Computed values

Hg₆S₅Te (C2, no. 5), Cl_S (site 3 of 3), 1 in 15 by HSE06+D3(BJ) -> calculated energy separation between the highest filled and lowest empty states 0.000 eV
Ba₂LaO₆Ta (R3̄, no. 148), N_O, 1 in 18 by r2SCAN+D3(BJ)-ATM -> calculated energy separation between the highest filled and lowest empty states 1.055 eV
GeSi₅ (Cc, no. 9), V_Si⁰ (site 1 of 5), 72-atom cell by GGA-PBEsol (remark: doubtful: a label or description may not fit the structure that was computed) -> calculated energy separation between the highest filled and lowest empty states 0.000 eV
N₂OZr₂ (C2/m, no. 12), V_Zr⁰ (5-fold site), 30-atom cell by DD-r2SCANH -> calculated energy separation between the highest filled and lowest empty states 1.568 eV, net magnetic moment of the simulation cell (spin only) 2 μB, highest spin magnetic moment among all atomic sites 0.486 μB
MgO₃V (Cmcm, no. 63), Ni_V, 1 in 6 by HSE -> calculated energy separation between the highest filled and lowest empty states 0.269 eV, net magnetic moment of the simulation cell (spin only) 7 μB, highest spin magnetic moment among all atomic sites 1.886 μB
ilmenite-type zinc metastannate, Co_Zn, 1 in 8 by PBEsol+U -> calculated energy separation between the highest filled and lowest empty states 1.213 eV
CuBC4N4 (P-43m), Zr substituting for Cu, 1 in 4 by HSE (remark: doubtful: the run may have ended in a false, metastable or unconverged electronic or spin state) -> calculated energy separation between the highest filled and lowest empty states 0.310 eV
scheelite-type strontium molybdate, Ce_Sr, 1 in 4 by optB86b-vdW+U+SOC -> calculated energy separation between the highest filled and lowest empty states 0.000 eV